crystal; case; functional; remark; defect effective U parameter centered on charge state +1 [eV]
germanium vacancy close to the Ge(001)/HfO2 interface; 4.7 Å into the germanium beneath its HfO2-covered top (001) surface (interface 1), position bonded to 4 Ge; HSE; "one site in one model; this method missed its lab check"; 0.08